DFT results

r2SCAN+U run on MnVSiO4 [Imma] finished: site magnetic moment (max.) = 4.17 Bohr magnetons, μ_0M_s = 0.00 T, E(lowest non-FM order) − E(FM) = -210 meV per magnetic atom
r2SCAN meta-GGA run on monoclinic CmAu2Ge2 [P2_1/m] finished: site magnetic moment (max.) = 6.92 Bohr magnetons, μ_0M_s = 0.00 T, magnitude of the spin polarization at the Fermi level = 0.0 %, E(lowest non-FM order) − E(FM) = -7 meV per magnetic atom
r2SCAN+U+rVV10 run on KCrCl3 [C2/c] finished: site magnetic moment (max.) = 3.47 Bohr magnetons, μ_0M_s = 0.39 T, E(lowest non-FM order) − E(FM) = 7 meV per magnetic atom
r2SCAN+U run on orthorhombic Fe3Na5O8 [Cmm2] finished: site magnetic moment (max.) = 3.91 Bohr magnetons
r2SCAN+U+rVV10 run on tetragonal W2Cs3NCl10 [I4/mmm] (remark: the magnetic order is undecided) finished: site magnetic moment (max.) = 0.52 Bohr magnetons, μ_0M_s = 0.00 T, E(lowest non-FM order) − E(FM) = 0.0 meV per magnetic atom
r2SCAN meta-GGA run on Pt2RhO6 [Pnnm] (remark: the magnetic order is undecided) finished: site magnetic moment (max.) = 0.37 Bohr magnetons, μ_0M_s = 0.12 T, magnitude of the spin polarization at the Fermi level = 98 %, E(lowest non-FM order) − E(FM) = 3 meV per magnetic atom
r2SCAN+U run on trigonal Mn5F12 [P312] (remark: the magnetic order is undecided) finished: site magnetic moment (max.) = 4.25 Bohr magnetons, μ_0M_s = 0.70 T, E(lowest non-FM order) − E(FM) = -9 meV per magnetic atom
r2SCAN meta-GGA run on monoclinic Mn2SiN3 [Cc] finished: site magnetic moment (max.) = 3.66 Bohr magnetons, μ_0M_s = 0.00 T, E(lowest non-FM order) − E(FM) = -266 meV per magnetic atom
r2SCAN+U+rVV10 run on hexagonal Fe2Tl3Cl9 [P6_3mc] finished: site magnetic moment (max.) = 3.96 Bohr magnetons, μ_0M_s = 0.00 T, E(lowest non-FM order) − E(FM) = -78 meV per magnetic atom
r2SCAN meta-GGA run on MgMn2GeN [P4/mmm] finished: site magnetic moment (max.) = 3.44 Bohr magnetons, μ_0M_s = 0.00 T, magnitude of the spin polarization at the Fermi level = 0.0 %, E(lowest non-FM order) − E(FM) = -146 meV per magnetic atom
r2SCAN+U run on trigonal FeLaTeO6 [P-31c] finished: site magnetic moment (max.) = 4.02 Bohr magnetons, μ_0M_s = 0.00 T, E(lowest non-FM order) − E(FM) = -3 meV per magnetic atom
r2SCAN meta-GGA run on KV(SO4)2 [C2/m] (remark: the magnetic order is undecided) finished: site magnetic moment (max.) = 1.55 Bohr magnetons, μ_0M_s = 0.14 T, E(lowest non-FM order) − E(FM) = 0.0 meV per magnetic atom